Calculated properties

the reaction C2H2* → 2 CH* on Hf/N-terminated HfN(100)
functional: rev-vdW-DF2
remark: this method missed its lab check; the program warned about an electronic state
forward barrier E$_{a}$,fwd, referenced to the adsorbed reactant: 2.51 eV
apparent activation energy relative to the gas-phase reactant: 0.72 eV